DFT results

β-Ga2O3 (C2/m) with Hf on 2.5% of the Ga sites (9.5×10²⁰ cm⁻³), periodic array of neutral dopants, site beside 6 O, at the undoped r2SCAN lattice, no spin-orbit coupling
functional: TASK on r2SCAN geometries
remark: not checked against measurements
avg. energy of the Hf d level in the CB (vs. VBM): 6.70 eV
lower edge of the Hf d level in the conduction band relative to the VBM: 6.27 eV
Hf d-level top in the CB (relative to VBM): 7.10 eV
degree of filling of the Hf d-derived band lying in the conduction band: 0.0 %
Hf character of the Hf d level in the conduction band: 52 %

SnO₂ (P42/mnm) doped on the Sn site at an atomic ratio Hf/(Hf+Sn) of 4.17% (1.1×10²¹ cm⁻³), periodic array of neutral dopants, at the undoped r2SCAN lattice, no spin-orbit coupling
functional: r2SCAN
remark: not checked against measurements
avg. energy of the Hf d level in the CB (vs. VBM): 4.94 eV
lower edge of the Hf d level in the conduction band relative to the VBM: 4.72 eV
Hf d-level top in the CB (relative to VBM): 5.24 eV
degree of filling of the Hf d-derived band lying in the conduction band: 0.0 %
Hf character of the Hf d level in the conduction band: 36 %

Hf-doped SnO₂ (P42/mnm, 2.08% of Sn sites substituted, 5.7×10²⁰ cm⁻³), periodic array of neutral dopants, at the undoped r2SCAN lattice, no spin-orbit coupling
functional: LAK on r2SCAN geometries
remark: not checked against measurements
avg. energy of the Hf d level in the CB (vs. VBM): 5.18 eV
lower edge of the Hf d level in the conduction band relative to the VBM: 5.05 eV
Hf d-level top in the CB (relative to VBM): 5.38 eV
degree of filling of the Hf d-derived band lying in the conduction band: 0.0 %
Hf character of the Hf d level in the conduction band: 35 %

rhombohedral InGaZnO₄ (R3m) with Hf substituting for 25% of the In (3.1×10²¹ dopants per cm³), crystal with Ga and Zn in separate layers, periodic array of neutral dopants, at the undoped r2SCAN lattice, no spin-orbit coupling
functional: r2SCAN
remark: not checked against measurements
avg. energy of the Hf d level in the CB (vs. VBM): 5.32 eV
lower edge of the Hf d level in the conduction band relative to the VBM: 4.22 eV
Hf d-level top in the CB (relative to VBM): 6.73 eV
degree of filling of the Hf d-derived band lying in the conduction band: 0.0 %
Hf character of the Hf d level in the conduction band: 48 %

β-Ga₂O₃ (space group C2/m) doped with 6.3×10²⁰ cm⁻³ Hf substituting for 1.67% of the Ga, periodic array of neutral dopants, site beside 6 O, at the undoped r2SCAN lattice, no spin-orbit coupling
functional: TASK on r2SCAN geometries
remark: not checked against measurements
avg. energy of the Hf d level in the CB (vs. VBM): 6.65 eV
lower edge of the Hf d level in the conduction band relative to the VBM: 6.29 eV
Hf d-level top in the CB (relative to VBM): 6.87 eV
degree of filling of the Hf d-derived band lying in the conduction band: 0.0 %
Hf character of the Hf d level in the conduction band: 52 %